Simulation summary

monoclinic Pb5 S2 Se1 Te2 (C2, #5), Bi-for-S substitution (Bi$_\text{S}$) (site 1 of 2), substitution level 1/6 by HSE06 → theoretical largest gap near E$_{F}$ 0.562 eV, theoretical gap between the highest occupied and lowest unoccupied levels 0.000 eV
tetragonal Ag1 Sc1 Se2 (P$\bar{4}$2$_{1}$m, #113), S-for-Se substitution (S$_\text{Se}$), substitution level 1/16 by PBEsol0 → theoretical largest gap near E$_{F}$ 2.016 eV, theoretical gap between the highest occupied and lowest unoccupied levels 2.016 eV